Calculated properties

compound	space group	functional	result
Re2CoOs4Ir	Amm2	r²SCAN	density 20.97 g/cm³; energy above competing phases 33 meV/atom; cohesive energy 7.49 eV/atom; states at Fermi level 0.54 per eV per atom
Ra₃IBr₅	Imm2, orthorhombic	r2SCAN+rVV10	density 5.31 g/cm³; energy above competing phases 51 meV/atom; cohesive energy 3.94 eV/atom
NaLaTe4	P4/nbm	HSE	calculated least direct gap 1.71 eV
Rb₂SiF₆	P3̄m1, trigonal	r²SCAN	volume 14.9 Å³/atom
Lu₄Bi₂O₉	C2/m, monoclinic	HSE	calculated band gap 3.89 eV
P₂S₂I₄	C2/m, monoclinic	r2SCAN+D4	density 3.33 g/cm³; energy above competing phases 34 meV/atom
HfZrNb₂Te₂	P4mm, tetragonal	GGA-PBE	density 8.08 g/cm³; energy above competing phases 51 meV/atom; cohesive energy 5.72 eV/atom; states at Fermi level 0.81 per eV per atom
CaIn₂Sn	P4/mmm, tetragonal	r²SCAN	formation energy -0.41 eV/atom